Simulation summary

formula & case & theory & remark & electron-impact total ionization cross section (TICS) at 10 eV [Å²] & electron-impact total ionization cross section (TICS) at 12 eV [Å²] & electron-impact total ionization cross section (TICS) at 15 eV [Å²] & electron-impact total ionization cross section (TICS) at 20 eV [Å²] & electron-impact total ionization cross section (TICS) at 30 eV [Å²] & electron-impact total ionization cross section (TICS) at 50 eV [Å²] \\
\hline
gaseous Mg(OH)(OMe) & name: hydroxo(methoxo)magnesium & binary-encounter-Bethe (BEB) theory on G0W0 levels//ωB97X-D3(BJ) & not checked against measurements & 0.00896 & 0.538 & 1.56 & 3.71 & 6.65 & 9.18 \\